With optB88-vdW//rev-vdW-DF2, we obtain for the elementary step C2H5* + * → C2H4* + H* on Ru(10-15) (remark: the same calculation in rev-vdW-DF2 missed its lab check) an activation energy from the adsorbed reactant of 0.12 eV.

With RPBE//rev-vdW-DF2, we obtain for the IrCl(CO)* fragmentation step giving IrCl* + CO* on an Ir(111) slab an activation energy from the adsorbed reactant of 0.18 eV.

Calculations on the bond-breaking step that turns adsorbed CH2CCCCH2 into adsorbed CH2CCCCH plus hydrogen adatom on Co/Si-terminated CoSi2(110) with optB88-vdW//rev-vdW-DF2 (remark: the same calculation in rev-vdW-DF2 missed its lab check) yield an activation energy from the adsorbed reactant of 0.67 eV and an apparent activation energy relative to the gas-phase reactant of -2.47 eV.

With rev-vdW-DF2, we obtain for the reaction cyclo[CH2CH2CH2CH2CH2]* → cyclo[CH2CH2CH2CH2CH]* + H* on Mo(321) (remark: this method missed its lab check) an activation energy from the adsorbed reactant of 0.35 eV and an apparent activation energy relative to the gas-phase reactant of -0.30 eV.

With rev-vdW-DF2, we obtain for cyclo[CH(SiH2)CHCHCHCH]* ⟶ (Cp)* + SiH2* on NiSi(111) with mixed Ni/Si termination (remark: this method missed its lab check; further bonds break past the saddle) an activation energy from the adsorbed reactant of 0.39 eV.

With optB88-vdW//rev-vdW-DF2, we obtain for cyclo[C(CH2CH3)(SiH)CHCHCHCH]* ⟶ cyclo[C(CH2CH3)(Si)CHCHCHCH]* + H* on NiSi2(111) with Si termination (remark: the same calculation in rev-vdW-DF2 missed its lab check) an activation energy from the adsorbed reactant of 1.04 eV.

With r2SCAN+rVV10//rev-vdW-DF2, we obtain for the reaction TaCl4* → TaCl3* + Cl* on N-terminated ε-TaN(10-11) (remark: the same calculation in rev-vdW-DF2 missed its lab check) an activation energy from the adsorbed reactant of 0.22 eV.

With rev-vdW-DF2, we obtain for IrH(PF3)2* → IrH(PF3)* + PF3* on Si-terminated IrSi(011) (b < a < c) (remark: this method missed its lab check) an activation energy from the adsorbed reactant of 1.28 eV.

With r2SCAN+rVV10//rev-vdW-DF2, we obtain for the reaction CCCCC* → CCCC* + C* on Al-terminated γ-TiAl(110) (remark: the same calculation in rev-vdW-DF2 missed its lab check; the saddle has no imaginary mode on a rigid slab; the slab's lower magnetic state isn't used) an activation energy from the adsorbed reactant of 1.85 eV.

Calculations on the surface reaction CNH2(ads) → CNH(ads) + H(ads) on ScSi(010) with mixed Sc/Si termination (c < a < b) with optB88-vdW//rev-vdW-DF2 (remark: the same calculation in rev-vdW-DF2 missed its lab check; the program warned about an electronic state) yield an activation energy from the adsorbed reactant of 0.90 eV.

With optB88-vdW//rev-vdW-DF2, we obtain for the reaction SiH2* → SiH* + H* on Si-terminated TiSi(210) (axes b < c < a) (remark: the same calculation in rev-vdW-DF2 missed its lab check) an activation energy from the adsorbed reactant of 0.64 eV.

Calculations on the reaction AlFI2* → AlFI* + I* on Al-terminated Al3Ti(110) with RPBE//rev-vdW-DF2 yield an activation energy from the adsorbed reactant of 0.16 eV and an apparent activation energy relative to the gas-phase reactant of -1.33 eV.